Simulation summary

gaseous Hf(MeCp)2Me(OMe), name: methoxo(methyl)bis(methylcyclopentadienyl)hafnium | G0W0@ωB97X-D3(BJ)//ωB97X-D3(BJ) (remark: not checked against measurements) | binding energy of occupied level 7 (counted from the highest, with levels of like energy grouped) 12.6 eV | binding energy of occupied level 8 (counted from the highest, with levels of like energy grouped) 12.8 eV | binding energy of occupied level 9 (counted from the highest, with levels of like energy grouped) 13.4 eV | binding energy of occupied level 10 (counted from the highest, with levels of like energy grouped) 13.6 eV | binding energy of occupied level 11 (counted from the highest, with levels of like energy grouped) 14.4 eV | binding energy of occupied level 12 (counted from the highest, with levels of like energy grouped) 14.6 eV
single Ta atom adsorbed on Cu(110) at a biaxial strain of −1.5% | RPBE (remark: not checked against measurements; the adatom is metastable, as it's lower once it enters or rearranges the surface; it may sink or react before it hops; the adatom is partly embedded, or the surface buckles under it) | hopping diffusion barrier in the easiest direction 0.230 eV | hopping diffusion barrier in the second easiest direction 2.263 eV | barrier for exchange with a surface atom 0.033 eV
regular Si-Si bond with added NH near the interface of SiO2 on Si0.75Ge0.25(001) strained to Si, 1.6 Å from interface 1 on the Si₀.₇₅Ge₀.₂₅ side | HISS (remark: one site in one model; a lower structure may be missing; not checked against measurements) | binding energy (positive if bound) relative to a free NH radical (charge 0 before and after) 4.70 eV | binding energy (positive if bound) relative to a free NH radical (Fermi level at the VBM of Si0.75Ge0.25) 4.70 eV | binding energy (positive if bound) relative to a free NH radical (Fermi level at mid-gap of Si0.75Ge0.25) 4.70 eV | binding energy (positive if bound) relative to a free NH radical (Fermi level at the CBM of Si0.75Ge0.25) 4.70 eV
gaseous MoF5(NHMe), name: pentafluoro(methylamido)molybdenum | binary-encounter-Bethe (BEB) theory on G0W0 levels//ωB97X-D3(BJ) (remark: not checked against measurements) | peak total electron-impact ionization cross section 15.2 Å² | electron energy at the peak of the ionization cross section 104 eV
hafnium silicate (No. 141), Hf-site Bi (Bi_Hf), spin state with total moment 0 μB for defect charge +1 and 1 μB for defect charge 0 | HSE06 | transition level above valence band (+1/0) 1.87 eV | transition level below conduction band (+1/0) 5.37 eV
amorphous In-Ga-Zn-O (In:Ga:Zn = 2:3:1), O atom (bonded to 1 In and 2 Ga; 2.43 Å from the defect) at interstitial H (charge -1; as H on metal; nearest metals Ga at 1.7 Å, In at 1.9 Å, Ga at 2.8 Å, Ga at 3.0 Å and Ga at 3.0 Å) | HSE06 on r2SCAN geometries (remark: such values missed their lab check; a learned potential made the glass; usually not the lowest form at this charge) | quadrupole coupling C_Q of ¹⁷O 6.65 MHz
amorphous-phase InGaZnO₄ with a clean, unfunctionalized surface, etch step NF3(g) → F (on 2 Zn) + NF2 (on 1 O) (NF3 breaking its N-F bond), A_cell = 1.16 nm² | r2SCAN+rVV10 (remark: one patch of a glass that a learned potential made) | highest occupied level of the slab (before the step, relative to vacuum) -7.24 eV | lowest unoccupied level of the slab (before the step, relative to vacuum) -5.32 eV | change in the cell's outward dipole (at the transition state, from the surface before the step) 0.23 e Å
amorphous In-Ga-Zn-O (In:Ga:Zn = 3:2:1), O atom (bonded to 2 In and 1 Ga; 3.17 Å from the defect) at an O vacancy (charge +2; the missing O was bonded to 3 In and 1 Ga; nearest metals In at 2.3 Å, In at 2.4 Å, Ga at 2.4 Å, In at 2.5 Å and Ga at 3.7 Å) | r2SCAN (remark: not checked against measurements; a learned potential made the glass; without the cell's charged background, about 0.2 eV higher per unit of positive charge; with the core hole its sign may differ) | initial-state O 1s binding-energy shift (relative to its element's mean in the defect-free film) -0.34 eV | initial-state O 1s binding-energy shift (relative to the same atom without the defect) 0.29 eV